Simulation summary

elementary step Hf(NH₂)(HI)I₂* → Hf(NH₂)I₂* + HI* on HfN(100) with mixed Hf/N termination; rev-vdW-DF2 (remark: the program warned about an electronic state; freeing the products takes more than this barrier; a reactant or product has no intact minimum); TS Hf···I distance (bond cleavage) 3.45 Å; imaginary frequency of the transition state (magnitude, rigid slab) 28 cm-1; net Bader charge of the adsorbate at the transition state -0.81 e; ZPE correction to Ea,fwd 0.00 eV